Simulation summary

Crystal & Symmetry & System & Functional & Remark & Pair interaction energy (negative = attractive) [eV] \\
\hline
trigonal Hf$_{3}$Ti$_{3}$TeS$_{5}$Se$_{6}$ & P3, trigonal & distant dopant pair & rVV10 & doubtful: the reference from which the result counts may be unsound & -0.458 \\
monoclinic Sr$_{4}$Pt$_{2}$Cu$_{6}$PbAs$_{7}$ & Cm, monoclinic & mid pair & r²SCAN & doubtful: the cells may differ in a second way, such as a distortion that only some of them made, so their differences needn't come from the stated change & -0.254 \\
triclinic Sr-Ag-Zn-Ga compound Sr$_{3}$Ag$_{3}$Zn$_{7}$Ga & P1, triclinic & distant dopant pair & r²SCAN & doubtful: the reference from which the result counts may be unsound & 0.038 \\
Ti8Nb2C7N & P1 & close pair & HSE06 & doubtful: it includes the strain energy of another functional's geometry & 0.033 \\
monoclinic Ba$_{2}$Pd$_{4}$SbS$_{7}$ & Cm, monoclinic & near pair & PBEsol & doubtful: the reference from which the result counts may be unsound & -0.998 \\
Sc25Cd2N27 & I4/mmm & middle pair & HSE06 & doubtful: it includes the strain energy of another functional's geometry & 0.024 \\
triclinic TiGa$_{6}$AlAs$_{8}$ (titanium gallium aluminum arsenide) & P1, triclinic & distant dopant pair & LDA & doubtful: it includes the strain energy of another functional's geometry & -0.232 \\
orthorhombic Nb-Ta-Ir compound Nb$_{4}$TaIr$_{11}$ & Amm2, orthorhombic & near pair & PBEsol & doubtful & 0.338 \\